DFT results

trigonal Se (P3_121) by r2SCAN+rVV10 with HSE06 band edges -> p-type limit of EF − EV -0.62 eV
KPO3 (P2_1/c) by r2SCAN with HSE06 band edges (remark: only lower bounds) -> p-type limit of EF − EV 1.23 eV
BaPt2P3 (P2_1/c) by r2SCAN with HSE06 band edges -> p-type limit of EF − EV -0.29 eV, n-type doping limit below the CBM -0.64 eV
Mg2CdZnO4 (I-42m) by r2SCAN with HSE06 band edges -> p-type limit of EF − EV 0.22 eV, n-type doping limit below the CBM -1.44 eV
SnO (Pmn2_1) by r2SCAN+rVV10 with HSE06 band edges -> p-type limit of EF − EV 0.05 eV, n-type doping limit below the CBM -0.03 eV
4H-ZnS (P63mc) by r2SCAN with HSE06 band edges -> p-type limit of EF − EV -0.36 eV, n-type doping limit below the CBM 0.17 eV
kesterite-type Ag2ZnGeSe4 by r2SCAN with HSE06 band edges -> p-type limit of EF − EV 0.08 eV, n-type doping limit below the CBM 0.18 eV
Bi4(P2Se6)3 (P-1) by r2SCAN+rVV10 with HSE06 band edges -> p-type limit of EF − EV 0.72 eV, n-type doping limit below the CBM 0.70 eV
Cd3ZnTe4 (P-43m) by r2SCAN+rVV10 with HSE06 band edges -> p-type limit of EF − EV -0.34 eV, n-type doping limit below the CBM -0.09 eV
Zn2GeSiN4 (P2_1) by r2SCAN with HSE06 band edges -> p-type limit of EF − EV 1.45 eV, n-type doping limit below the CBM 0.55 eV
ZnSnAsP (I212121) by r2SCAN with HSE06 band edges -> p-type limit of EF − EV -0.11 eV, n-type doping limit below the CBM -0.06 eV
Sr5SeS4 (C2/m) by r2SCAN+rVV10 with HSE06 band edges -> p-type limit of EF − EV -0.37 eV, n-type doping limit below the CBM -1.43 eV
LaAg3P2S8 (C2/c) by r2SCAN with HSE06 band edges -> p-type limit of EF − EV 0.27 eV, n-type doping limit below the CBM 1.52 eV
Mg5CdO6 (C2/m) by r2SCAN with HSE06 band edges -> p-type limit of EF − EV 0.17 eV, n-type doping limit below the CBM 1.32 eV
SbAsSe3 (Pnma) by r2SCAN+rVV10 with HSE06 band edges -> p-type limit of EF − EV 0.01 eV, n-type doping limit below the CBM 0.16 eV
Ba3Al4O9 (P-1) by r2SCAN with HSE06 band edges (remark: only lower bounds) -> p-type limit of EF − EV 0.84 eV, n-type doping limit below the CBM -0.29 eV
columbite-type MgV2O6 (Pbcn) by r2SCAN with HSE06 band edges -> p-type limit of EF − EV 1.88 eV, n-type doping limit below the CBM 0.58 eV
Ba6Sc2Al4O15 (P2/c) by r2SCAN with HSE06 band edges -> p-type limit of EF − EV 1.12 eV, n-type doping limit below the CBM 0.45 eV
GaAl3N4 (Cm) by r2SCAN with HSE06 band edges -> p-type limit of EF − EV 0.39 eV, n-type doping limit below the CBM -0.05 eV
2H-SnS2 (P-3m1) by r2SCAN+rVV10 with HSE06 band edges -> p-type limit of EF − EV 0.78 eV, n-type doping limit below the CBM -0.83 eV
GeAsSe (C2/m) by r2SCAN+rVV10 with HSE06 band edges -> p-type limit of EF − EV -0.11 eV, n-type doping limit below the CBM -0.27 eV
Ca3Al2As4 (C2/c) by r2SCAN with HSE06 band edges -> p-type limit of EF − EV -0.53 eV, n-type doping limit below the CBM 0.20 eV
Mg2HgSe3 (Cc) by r2SCAN+rVV10 with HSE06 band edges -> p-type limit of EF − EV 0.33 eV, n-type doping limit below the CBM -0.06 eV
K2NiF4-type Ca2GeO4 by r2SCAN with HSE06 band edges -> p-type limit of EF − EV 0.93 eV, n-type doping limit below the CBM 1.10 eV